formula	space group	system	method	remark	result
MnRuNiGa	F-43m	-	r2SCAN	-	formation energy -0.4 eV per atom
cubic La-Y-Cu compound LaYCu2	Fm-3m	(110) surface plane, 9.9 Å thick film	HSE06	-	computed band gap 0.0 eV
Mg-Zn-In compound Mg3Zn2In	-	slab cut parallel to the (110) plane, roughly 9 angstroms thick, using the ordered phase's crystallographic axes, outermost magnesium atoms replaced by silver	r2SCAN	doubtful	density of states within about 0.2 eV of the Fermi level 0.399 states/eV per atom
triclinic bismuth indium telluride BiInTe3	P-1	V_Te (q = 0) center (next to 1 In), 30-site supercell, all Δμ = 0 relative to the elemental phases	PET-OMAD-S+D3(BJ) (machine-learned potential)	-	formation energy 0.5 eV
gold indium telluride AuInTe2	-	Te_In (q = 0) center in a sheet, supercell of 32 atoms	PBEsol	-	net spin moment of the cell 1 μB; largest spin moment on one atom 0.333 μB
tetragonal Mn-Co-Ga compound MnCo4Ga5	P4/mmm	(110) surface plane, 5.9 Å thick film	PBEsol	-	density of states within about 0.2 eV of the Fermi level 0.818 states/eV per atom; largest spin moment on one atom 3.220 μB
cubic lithium magnesium platinum antimonide LiMgPtSb	F-43m	(110) surface plane, 4.6 Å thick film	r²SCAN+rVV10	-	density of states within about 0.2 eV of the Fermi level 0.287 states/eV per atom
monoclinic MgCu2SiTe3S	Pc	-	PBEsol	-	formation energy -0.3 eV per atom
monoclinic Pd-Au-Sn compound PdAu2Sn2	C2/c	-	PBEsol	-	bulk modulus 115 GPa
tetragonal barium copper phosphide BaCu2P4	I4/mmm	-	LDA	-	density of states within about 0.4 eV of the Fermi level 0.340 states/eV per atom
triclinic ordered W0.5Mo0.5Se0.125S0.125Te1.75	P1	-	SCAN+rVV10	-	electron effective mass 0.64 electron masses
tetragonal yttrium scandium zirconium antimonide YSc2ZrSb2	I4mm	V_Zr (q = 0) center, supercell of 30 atoms	WC	-	density of states within about 0.4 eV of the Fermi level 1.124 states/eV per atom